{"compound": "TiP", "space_group": "P63/mmc", "method": "r2SCAN", "calculated VBM–CBM gap [eV]": 0.00}
{"compound": "yellow thallous iodide", "method": "r2SCAN", "high-frequency dielectric constant": 5.94, "min ω_opt(Γ) [cm-1]": 21, "wavenumber of the highest vibrational mode at the Brillouin zone center with TO–LO splitting [cm-1]": 90, "mean polar phonon frequency [cm-1]": 45, "experiment": "electronic permittivity 7.7 (square of refractive index, labelled sodium D line)"}
{"compound": "YBiF6", "space_group": "Amm2", "method": "HSE06", "calculated VBM–CBM gap [eV]": 6.33}
{"compound": "Sr2NiZrO6", "space_group": "R-3", "method": "r2SCAN", "calculated density [g cm⁻³]": 5.80, "crystal binding energy relative to isolated atoms [eV per atom]": 5.82}
{"compound": "GaH5Sr", "space_group": "#4", "method": "r2SCAN", "net spin moment [Bohr magnetons per atom]": 0.00}
{"compound": "B2Ru2Th", "space_group": "#70", "method": "r2SCAN", "ΔE_f [eV per atom]": -0.64}
{"compound": "F4K3Tl", "space_group": "#160", "method": "r²SCAN with spin-orbit coupling", "r2SCAN Rashba coefficient α_R at the CBM [eV Å]": 0.45, "proportion of conduction band edge spin polarization along one axis, r2SCAN meta-GGA [%]": 50, "overall single-axis fraction of the CBM spin texture (r2SCAN) [%]": 50, "valley splitting energy at the top of the valence band with the r2SCAN meta-GGA [meV]": 0.000}
{"compound": "dimercury dichloride", "space_group": "#160", "method": "the Wannier-Mott model (on r²SCAN's masses and permittivity)", "a_exc (Wannier-Mott) [Å]": 11.7, "Wannier-Mott exciton binding energy [eV]": 0.132}
{"compound": "La2Y4PdAg2", "space_group": "I4/mmm", "system": "no spin", "method": "r2SCAN", "mean atomic volume [Å³/atom]": 27.3}
{"compound": "wurtzite gallium(III) arsenide", "method": "HSE06", "high-frequency dielectric constant": 10.51, "min ω_opt(Γ) [cm-1]": 61, "wavenumber of the highest vibrational mode at the Brillouin zone center with TO–LO splitting [cm-1]": 291, "experiment": "GaAs (cubic, F-43m): electronic permittivity 10.89"}
{"compound": "FI2KO5", "space_group": "#4", "method": "r²SCAN+rVV10", "hydrostatic piezoelectric coefficient d_h [pC/N]": 18.4, "minimum principal converse piezoelectric coefficient d with the field along the polar axis [pC/N]": -7.4, "highest piezoelectric charge constant in shear [pC/N]": 49.4, "largest squared coupling factor of the thickness-shear mode [%]": 31.3}
{"compound": "MoO6Te", "space_group": "#2", "method": "r²SCAN, of the electrons alone, at long wavelengths", "optical refractive index": 2.337, "birefringence magnitude": 0.197}
{"compound": "magnesium carbonate", "space_group": "#155", "method": "HSE06", "calculated minimum direct band gap [eV]": 7.20}
{"compound": "AgNaTe6", "space_group": "#65", "method": "r²SCAN+rVV10", "mean atomic volume [Å³/atom]": 29.4}
{"compound": "potassium tetrathioantimonate", "space_group": "#217", "method": "r2SCAN", "calculated Kane parameter E_p for the transition across the lowest direct bandgap [eV]": 0.00}
{"compound": "Zn2SbP2I", "space_group": "C2/c", "method": "r²SCAN+rVV10", "mean atomic volume [Å³/atom]": 23.5}
{"compound": "AlCu2O4Rh", "space_group": "#12", "method": "r2SCAN", "high-frequency dielectric constant": 7.08, "min ω_opt(Γ) [cm-1]": 94, "wavenumber of the highest vibrational mode at the Brillouin zone center with TO–LO splitting [cm-1]": 754, "mean polar phonon frequency [cm-1]": 448}
{"compound": "GeLi2Se4Zn", "space_group": "#7", "method": "G₀W₀@r²SCAN", "calculated minimum direct gap minus fundamental gap from G0W0, excluding exciton binding [eV]": 0.09}
{"compound": "ScZr", "space_group": "#51", "method": "r²SCAN+rVV10", "net spin moment [Bohr magnetons per atom]": 0.00}
{"compound": "GeHKSn", "space_group": "#156", "method": "r2SCAN", "calculated density [g cm⁻³]": 3.81, "energy relative to the most stable decomposition products [meV per atom]": 1, "crystal binding energy relative to isolated atoms [eV per atom]": 2.79}
{"compound": "Br2Se2Sn3", "space_group": "#12", "method": "HSE06", "calculated minimum direct band gap [eV]": 0.98}
{"compound": "N3NbO2Zr2", "space_group": "#63", "method": "HSE06", "calculated VBM–CBM gap [eV]": 2.44}
{"compound": "BaPPt", "space_group": "#198", "method": "r²SCAN, from the optical spectrum", "plasma frequency of the Drude term [eV]": 1.69}
{"compound": "CuScTe2", "space_group": "P21/m", "method": "HSE06", "mean atomic volume [Å³/atom]": 26.4}